Calculated properties

gaseous RuO(chd)(CO)2, chd: 1,3-cyclohexadiene; ωB97X-D3(BJ) (remark: a species has a lower, rearranged form); dipole moment 3.96 D
gaseous SbCl3(CO); PBE0-D3(BJ); dipole moment 2.89 D; HOMO energy -8.49 eV; calculated HOMO-LUMO gap 6.52 eV; zero-point energy 24.6 kJ/mol; standard entropy at 298 K 428 J/(mol K); harmonic wavenumber of the strongest infrared band 356 cm-1
gaseous BMeF2, name: difluoro(methyl)borane; ωB97M-V without VV10//ωB97X-D3(BJ); dipole moment 1.67 D
gaseous LuF3, name: lutetium trifluoride; ωB97M-V without VV10//ωB97X-D3(BJ); dipole moment 0.32 D
two-atom system of uncharged Ag and Sn in free space, lowest electronic state found, positive if the Sn end is positive; scalar-relativistic r2SCAN; dipole moment (2.4 Å apart) -0.69 D
gaseous [Lu(NEtMe)3]2; PBE0-D3(BJ); dipole moment 1.58 D; HOMO energy -5.29 eV; calculated HOMO-LUMO gap 4.83 eV; zero-point energy 1724.5 kJ/mol; standard entropy at 298 K 998 J/(mol K); harmonic wavenumber of the strongest infrared band 2936 cm-1
gaseous In(vinyl)3; PBE0-D3(BJ); dipole moment 0.00 D; HOMO energy -7.31 eV; calculated HOMO-LUMO gap 5.69 eV; zero-point energy 326.1 kJ/mol; standard entropy at 298 K 418 J/(mol K); harmonic wavenumber of the strongest infrared band 1002 cm-1
two-atom system of uncharged Zn and Os in free space, lowest electronic state found, positive if the Os end is positive; scalar-relativistic r2SCAN; dipole moment (0.35 Å apart) -0.78 D; dipole moment (0.4 Å apart) 0.65 D; dipole moment (0.45 Å apart) 1.81 D; dipole moment (0.5 Å apart) 3.21 D; dipole moment (0.6 Å apart) 4.52 D; dipole moment (0.7 Å apart) 4.21 D
two-atom system of uncharged Zr and Ru in free space, lowest electronic state found, positive if the Ru end is positive; scalar-relativistic r2SCAN; dipole moment (0.7 Å apart) -3.62 D; dipole moment (0.8 Å apart) -1.44 D; dipole moment (0.9 Å apart) -2.07 D; dipole moment (1 Å apart) -2.40 D; dipole moment (1.1 Å apart) -2.55 D; dipole moment (1.2 Å apart) -2.05 D
gaseous Ru(cyclo[C(CHCH3)CHCHCHCH])(dmpd), dmpd: 2,4-dimethylpentadienyl; ωB97X-D3(BJ); dipole moment 1.41 D
gaseous Rh(CH3C(O)CHC(CH2)O)(acac)2, acac: acetylacetonate; ωB97X-D3(BJ); dipole moment 0.38 D
gaseous InMe(OH), name: hydroxo(methyl)indium; ωB97M-V without VV10//ωB97X-D3(BJ); dipole moment 1.98 D